RPBE//r2SCAN+rVV10 gives the removal of one surface atom as SiI4(g) on Si(100)-(2×1) passivated with one H per dimer atom, in which 6.8 H/nm² have been swapped for I (surface unit cell of 1.18 nm²) (remark: not checked against measurements; an upper bound) an energy cost of removal at the easiest site found, with any ligands abstracted from the surface of 3.16 eV.